{"compound": "CsNaS₂Zn", "space_group": "C2/c, No. 15", "method": "r²SCAN+rVV10 shifted to the HSE06 gap", "589 nm index of refraction with vibration direction approximately normal to (100)": 2.06, "real part of the refractive index for E ∥ b at 589 nm": 2.08, "RI at 589 nm (3° from the c axis)": 2.15}
{"compound": "CaFe3N3", "space_group": "P21/m", "method": "r²SCAN shifted to the HSE06 gap", "refractive index at 589 nm for light polarized at 57° to a": 3.35, "RI at 589 nm (30° from the c axis)": 3.75, "n (λ = 589 nm, E at 20° to b)": 4.69}